{"formula": "(010)-oriented monoclinic ordered Mg0.5Hg0.5S surface", "sg": "Cm, No. 8", "case": "film thickness 4.1 Å", "xc": "DFT-PBEsol", "surface formation energy [J/m^2]": 0.36}